First-principles data

a-SiO₂ with 4.1 OH/nm², reaction O-H* + O-Co(iPr-amd)* → (O)2Co* + HiPr-amd (later ligand exchange; following O-H* + Co(iPr-amd)2 → O-Co(iPr-amd)* + HiPr-amd; the grafted Co is bonded to one O of the surface; iPr-amd = N,N'-diisopropylacetamidinato), surface cell area 1.45 nm² | r2SCAN+rVV10 (remark: one patch of a glass that a learned potential made; the reference surface isn't in its lowest form) | Bader atomic charge Q(O) of the reacting atom in the transition-state structure -1.50 e | Bader atomic charge Q(H) of the reacting atom in the transition-state structure 0.63 e | Bader atomic charge Q(Co) of the reacting atom in the transition-state structure 1.25 e